- magnesium cadmium zinc oxide (MgCdZn2O4) (I-42m), neutral Zn_Cd, periodic cell with 32 atoms: GW (G₀W₀@r²SCAN) calculated largest energy gap near the Fermi level 2.465 eV, calculated gap between the highest occupied and lowest unoccupied levels 2.465 eV
- intermetallic Au5In3 (Cmcm): r²SCAN average DOS within approximately ±0.4 eV of the Fermi level 0.311 states/eV per atom
- intermetallic Ti3AlCu12 (Fmm2): PET-MAD-S 1.6 (machine-learned potential) volume 12 Å³/atom
- intermetallic Y4CoAg (C2/c): MACE-MPA-0 (machine-learned potential) (remark: without LO-TO splitting) highest optical phonon frequency at Γ 185 1/cm
- scandium zinc nitride (Sc4ZnN3) (P6_3/mmc), Y_Sc (6-fold site), dopant: Y, 12.5%: r²SCAN average DOS within approximately ±0.4 eV of the Fermi level 0.379 states/eV per atom
- hafnium tantalum silicide (HfTaSi), slab model of the (001) surface, slab thickness of about 7 Å, surface indexed in the ordered cell: HSE06 work function φ 3.2 eV
- Al21Si2P10As9 (P1), closely spaced dopants: HSE06 (remark: doubtful: it includes the strain energy of another functional's geometry) pair interaction energy E_int (negative values indicate attraction) -1.101 eV
- Pt2SSe3 (Pm), sheet, 1 layer: r²SCAN+rVV10 ΔEf -0.4 eV/atom
- calcium manganese iron silicide (CaMnFeSi2) (I-4m2), (100) slab, 5.8 Å thick film: GGA-PBEsol net spin moment 0.8 Bohr magnetons per atom
- molybdenum cobalt nickel silicide (Mo2CoNi2Si4) (Imm2): PET-OMat-S (machine-learned potential) G_VRH 49.46 GPa, Hill-averaged Young's modulus 135.3 GPa, max. Γ phonon freq. (computed cell) 363.5 1/cm, Poisson's ratio (Hill) 0.367, longitudinal sound speed in the polycrystalline material 6.138 km s⁻¹, speed of sound (shear waves, polycrystal) 2.810 km s⁻¹
- intermetallic Ca3Mg2Al (P2/m), neutral Mg_Al, relative to the pure elements, supercell of 48 atoms: HSE06 (remark: doubtful: it includes the strain energy of another functional's geometry) defect formation enthalpy ΔHf 0.2 eV
- intermetallic MgRhGa (P31m), Sn_Mg, 1/9 substitution: vdW-DF average DOS within approximately ±0.4 eV of the Fermi level 0.378 states/eV per atom
- ordered Ga0.25Al0.75As (Cm), neutral v_As (site 3 of 8), periodic cell with 32 atoms: HSE06 calculated gap between the highest occupied and lowest unoccupied levels 0.000 eV
- intermetallic Ca2Rh3Zn (R-3m), neutral v_Ca, relative to the pure elements, supercell of 24 atoms: BEEF-vdW (remark: doubtful: it includes the strain energy of another functional's geometry) defect formation enthalpy ΔHf 2.3 eV
- intermetallic MoMn2Ga (P4/mmm): GGA-PBEsol volume 13 Å³/atom
- HfRu3C (Pm-3m): r²SCAN-L average DOS within approximately ±0.4 eV of the Fermi level 0.329 states/eV per atom
- intermetallic Sc8Ta (I4/mmm): HSE03 average DOS within approximately ±0.2 eV of the Fermi level 1.036 states/eV per atom
- double perovskite Sr2InReO6, (010) slab, 8.6 Å thick film: GGA-PBEsol surface energy 1.2 J/m²
- HfTiN2 (P-3m1): PET-MAD-S 1.6 (machine-learned potential) compression modulus 242 GPa
- sodium silver bismuth bromide (NaAg2BiBr6) (R3), Ca_Na, 1/4 substitution: WC total spin moment ms of the cell 1 Bohr magnetons, max. atomic spin moment ms 0.190 Bohr magnetons
- intermetallic TaIr7 (Fm-3m), neutral C_i, supercell size: 32 atoms, chemical potential limit: Ta-rich: GGA-PBEsol (remark: doubtful) defect formation enthalpy ΔHf 2.0 eV
- tetragonal perovskite SrHfO3, Pt_Hf, dopant: Pt, 25%: HSE06 (remark: doubtful) mean dopant-site bond length (CN = 6) 2.006 Å, relative change in volume per atom -3.026 %
- tin germanide (SnGe5) (P2_1), neutral Ge_i, supercell size: 24 atoms, chemical potential limit: Sn-rich: TPSS (remark: doubtful: it includes the strain energy of another functional's geometry) defect formation enthalpy ΔHf 1.7 eV
- Ba3CaNi (R-3m), Co substituting for Ni, 1 in 7: GGA-PBEsol average DOS within approximately ±0.4 eV of the Fermi level 0.918 states/eV per atom